Compound & Case & Functional & Remark & Result \\
\hline
Ga2O3 in the amorphous state & O atom (neighbours Ga at 1.87 Å (which has 4 O), Ga at 1.94 Å (6 O), Ga at 1.94 Å (3 O); 2.71 Å from the defect) at interstitial H (charge -1; as H on metal; nearest metals Ga at 1.5 Å, Ga at 2.6 Å, Ga at 3.4 Å, Ga at 3.4 Å and Ga at 3.5 Å) & HSE06 ΔSCF on r2SCAN geometries & not checked against measurements; a learned potential made the glass; usually not the lowest form at this charge; without the cell's charged background, about 0.2 eV higher per unit of positive charge & XPS chemical shift ΔEb of the O 1s level relative to its mean in the defect-free film -0.12 eV \\
(001) facet of SnF4 & reaction Sn* + 4 F* + 2 SiBr4(g) → Sn vacancy + SnF2Br2(g) + 2 SiFBr3(g) at a top Sn atom (originally bonded to 6 F), 1.65 nm² cell & HSE06-D3(BJ)//r2SCAN+rVV10 & r2SCAN+rVV10 missed its lab check on which materials etch & overall reaction energy, normalised to the number of atoms removed 1.87 eV \\
PbTiO3 with the perovskite structure & (111) film at -2% biaxial strain, space group P1, pseudocubic axes a ≤ b ≤ c & r2SCAN+rVV10 & not checked against measurements; functionals give different space groups; the cell is polar, so this may be a frozen ferroelectric's response; one mode may be slightly unstable & formal-charge ionic polarization 44.2 μC/cm2 \\
the aqueous cleavage of the Al-O bond of Al(OH)F(H2O)-OAl(OH)2(H2O) (a cluster model of Al2O3) by HF with H3O⁺ & 3 further explicit waters, etchant at 1 mol/L, its parts already together, a path on which the metal first binds the new group & PBE0-D3(BJ)/SMD//B3LYP-D4 & this method missed its lab check; the change with temperature is unreliable; the metal has fewer neighbors than in many solids, so may react far more easily than its film; the metal may hold too few waters; ωB97M-V's barriers on metals are below measured ones; forms with a further bridge, which can be much lower, were left out & base-10 logarithm of the per-bond Eyring rate in s⁻¹ at 80 °C and a pre-associated etchant concentration of 1 mol L⁻¹ 8.4 \\